DFT results

compound & symmetry & method & electronic DOS in a window of about ±0.4 eV centered on the Fermi energy [states/eV per atom] \\
\hline
Sc₆CuAuIn₄ & No. 139 & DFT (r2SCAN) & 0.737 \\
tin sesquiselenide (Sn₂Se₃) & No. 12 & DFT (r2SCAN) & 0.389 \\